GGA-PBEsol gives a neutral Hf-site vacancy in tetragonal HfO2 (biaxially strained by -3% in the (001) plane, cell of 24 atoms) a total magnetization of the cell of 4 Bohr magnetons and a maximum local spin moment of 0.559 Bohr magnetons.

r2SCAN meta-GGA predicts that Mo incorporated on the Sb sublattice in BSbO4 [#141] (25% Mo-doped) has a total magnetization of the cell of 1 Bohr magnetons.

GGA-PBE gives a neutral Sb-site vacancy (site 2 of 3) in Al6PAs2Sb3 [#156] (periodic cell with 48 atoms) (remark: doubtful: the moment doesn't fit the electron count, so bands are partly filled on this k-mesh) a total magnetization of the cell of 0.776 Bohr magnetons and a maximum local spin moment of 0.041 Bohr magnetons.

DFT-LDA predicts that a neutral Fe-site vacancy in FePO3 [#160] (periodic cell with 40 atoms) has a total magnetization of the cell of 4 Bohr magnetons and a maximum local spin moment of 3.913 Bohr magnetons.

PBE+D4 predicts that a neutral Al-site vacancy (site 1 of 2) in InAl2N3 [#36] (periodic cell with 24 atoms) has a total magnetization of the cell of 3 Bohr magnetons and a maximum local spin moment of 0.813 Bohr magnetons.

r2SCAN meta-GGA predicts that a neutral Si vacancy (site 2 of 2) in Si2GeN4 [P21/m] (42-atom cell) has a total magnetization of the cell of 4 Bohr magnetons and a maximum local spin moment of 0.681 Bohr magnetons.

DFT-LDA predicts that a neutral Hg-site vacancy in CeHgO3 [#155] (periodic cell with 30 atoms) (remark: doubtful: the moment doesn't fit the electron count, so bands are partly filled on this k-mesh) has a total magnetization of the cell of 0.991 Bohr magnetons and a maximum local spin moment of 0.191 Bohr magnetons.

r2SCAN meta-GGA gives a neutral N-site vacancy (next to 1 Al and 2 Ta) in AlTaN2O [#9] (periodic cell with 40 atoms) a total magnetization of the cell of 1 Bohr magnetons and a maximum local spin moment of 0.089 Bohr magnetons.

PBEsol+D3(BJ) predicts that O incorporated on the F sublattice in wurtzite LiF [#186] (1 out of 18) has a total magnetization of the cell of 1 Bohr magnetons and a maximum local spin moment of 0.497 Bohr magnetons.

GGA-PBEsol gives a neutral In-site vacancy (next to 1 P and 3 Sb) in In5P2AsSb2 [#8] (periodic cell with 30 atoms) (remark: doubtful: the moment doesn't fit the electron count, so bands are partly filled on this k-mesh) a total magnetization of the cell of 0.778 Bohr magnetons and a maximum local spin moment of 0.112 Bohr magnetons.

PBEsol+D3(BJ) gives S incorporated on the N sublattice (site 1 of 2) in β-Si3N4 (1 out of 16) a total magnetization of the cell of 1 Bohr magnetons and a maximum local spin moment of 0.128 Bohr magnetons.

GGA-PBEsol predicts that the neutral Cl self-interstitial in ordered LiCl0.8Br0.2 [#71] (periodic cell with 30 atoms) has a total magnetization of the cell of 1 Bohr magnetons and a maximum local spin moment of 0.213 Bohr magnetons.

GGA-PBEsol gives Sr incorporated on the Y sublattice in YAlO3 [#74] (1 out of 8) (remark: doubtful: the moment doesn't fit the electron count, so bands are partly filled on this k-mesh) a total magnetization of the cell of 0.546 Bohr magnetons and a maximum local spin moment of 0.067 Bohr magnetons.

HSE06 hybrid DFT gives the neutral O self-interstitial in hausmannite (Mn3O4) (periodic cell with 28 atoms) (remark: not the ground state) a total magnetization of the cell of 50 Bohr magnetons and a maximum local spin moment of 4.083 Bohr magnetons.

GGA-PBEsol predicts that Ag incorporated on the Si sublattice (site 4 of 4) in SiO2 [#1] (1 out of 8) has a total magnetization of the cell of 1 Bohr magnetons and a maximum local spin moment of 0.214 Bohr magnetons.

revPBE+D3(BJ) predicts that N substituting for O (next to 4 Zn) in MgZn2O3 [P21] (1 in 12) has a total magnetization of the cell of 0.993 Bohr magnetons and a maximum local spin moment of 0.562 Bohr magnetons.

GGA-PBE predicts that a neutral Bi-site vacancy in a sheet of BiSbSe3 (periodic cell with 20 atoms) (remark: doubtful: the moment doesn't fit the electron count, so bands are partly filled on this k-mesh) has a total magnetization of the cell of 0.777 Bohr magnetons and a maximum local spin moment of 0.101 Bohr magnetons.

GGA-PBEsol predicts that As incorporated on the Se sublattice in wurtzite ZnSe [#186] (+2% biaxial strain in the (0001) plane, 1/18 doping) (remark: doubtful) has a total magnetization of the cell of 0.208 Bohr magnetons and a maximum local spin moment of 0.034 Bohr magnetons.

r2SCAN+rVV10 gives P incorporated on the Te sublattice (site 5 of 7) in WMo3SeTe7 [#156] (1 out of 28) (remark: doubtful) a total magnetization of the cell of 0.125 Bohr magnetons and a maximum local spin moment of 0.016 Bohr magnetons.

r2SCAN meta-GGA predicts that a neutral Sc-site vacancy (site 4 of 4) in ordered Sc0.875In0.125N [#12] (periodic cell with 32 atoms) (remark: doubtful: the moment doesn't fit the electron count, so bands are partly filled on this k-mesh) has a total magnetization of the cell of 1.25 Bohr magnetons and a maximum local spin moment of 0.202 Bohr magnetons.

DFT-LDA predicts that a neutral Cu interstitial in ordered WS1.5Te0.5 [#156] (periodic cell with 24 atoms) (remark: doubtful) has a total magnetization of the cell of 0.066 Bohr magnetons and a maximum local spin moment of 0.015 Bohr magnetons.

r2SCAN meta-GGA predicts that a neutral Ca vacancy in SrCaF4 [P4/mmm] (48-atom cell) has a total magnetization of the cell of 2 Bohr magnetons and a maximum local spin moment of 0.177 Bohr magnetons.

GGA-PBEsol gives a neutral N vacancy (site 1 of 6) in GaAl5N6 [P3m1] (48-atom cell) (remark: doubtful) a total magnetization of the cell of 0.376 Bohr magnetons and a maximum local spin moment of 0.021 Bohr magnetons.

GGA-PBE gives a neutral Ga vacancy (site 2 of 5) in InGa5N6 [Pm] (24-atom cell) a total magnetization of the cell of 3 Bohr magnetons and a maximum local spin moment of 0.484 Bohr magnetons.